First-principles data

TiAl3-type Pd3In in I4/mmm (at 2.5 GPa) was studied in DFT (r2SCAN), where its average DOS within approximately ±0.2 eV of the Fermi level equals 0.362 states/eV per atom and its Fermi velocity averaged over the Fermi surface equals 7.262 10⁵ m/s.

Within DFT-LDA, monoclinic AuGeAs2 in C2/m ((010) biaxial strain, ε = -0.75%) is found to have an average DOS within approximately ±0.2 eV of the Fermi level of 0.323 states/eV per atom and a Fermi velocity averaged over the Fermi surface of 9.112 10⁵ m/s.